- Ru₂Y₂Tb₃O₁₂ (C2/m, No. 12): HLE17 DOS spin polarization near EF -75.70 %, maximum site-projected spin moment 5.672 μB
- MnNi3 (I4/mmm): r2SCAN (remark: not the ground state; doubtful: two programs disagree under PBEsol) DOS spin polarization near EF -55.36 %
- L10 PtNi (P4/mmm, No. 123), Pt-site Cd, 12.5% Cd substitution: vdW-DF-cx (remark: doubtful) DOS spin polarization near EF -32.21 %, net magnetic moment of the simulation cell (spin only) 6.276 μB, maximum site-projected spin moment 0.562 μB
- Cr₆ScGe₆ (P6/mmm, No. 191), (10-11) surface, 7.6 Å thick film: r2SCAN (remark: doubtful) DOS spin polarization near EF -8.38 %, maximum site-projected spin moment 3.072 μB